Computed values

P63/mmc PtSb(10-10) on a C2/c Bi2Se3O10(110) substrate
functional: r²SCAN+rVV10 with HSE06 band edges
remark: this method failed a lab check: a barrier's change between two metals on one substrate
electron barrier: 0.90 eV

SiO2(111) (α-cristobalite type) covered by Bi(0001)
functional: r²SCAN+rVV10 with HSE06 band edges
electron barrier: 2.50 eV